DFT results

NiSc3Zn2 in Cmmm by N12 → density of states within about 0.2 eV of the Fermi energy 0.747 states/eV per atom
AgMg6Rh in I4/mmm, neutral rhodium-site vacancy (V_Rh), 72-atom cell, chemical potentials of the pure elements by r2SCAN+D3(BJ) → energy of formation 1.62 eV
VCo3Ga2 in P4/mmm, (110) surface, 5.7 Å film by AM05 → calculated electronic band gap 0.00 eV
HfCuZn in P-6m2, (11-20) surface, 10.7 Å film by TASK → calculated electronic band gap 0.00 eV